r²SCAN gives cubic cadmium monosulfide [#216] (stretched along [110], otherwise unconstrained) a d(Cd–S) of the most stretched bond at tensile strain ε = 0% of 2.544 Å, a d(Cd–S) of the most stretched bond at tensile strain ε = 1% of 2.548 Å, a d(Cd–S) of the most stretched bond at tensile strain ε = 2.5% of 2.553 Å, a d(Cd–S) of the most stretched bond at tensile strain ε = 5% of 2.564 Å, a d(Cd–S) of the most stretched bond at tensile strain ε = 7.5% of 2.577 Å and a d(Cd–S) of the most stretched bond at tensile strain ε = 10% of 2.592 Å.